First-principles data

| Formula | Symmetry | System | Functional | Remark | Mean electron mass [electron masses] |
|---|---|---|---|---|---|
| trigonal TiSn2SSe5 | P3m1, No. 156 | - | r2SCAN+D3(BJ) | doubtful: the gap is so narrow that the bands may be inverted | 0.72 |
| orthorhombic BaNiF4 | Cmc21, No. 36 | -1.5% uniaxial deformation along [100] | vdW-DF | doubtful | 1.84 |
| KLaTi2O6 | P4/mmm | +3% biaxial strain in the (100) plane | PBE | doubtful | 0.59 |
| K2SnBr6 | P21/c | -0.5% biaxial strain in the (001) plane | vdW-DF-C09 | - | 0.62 |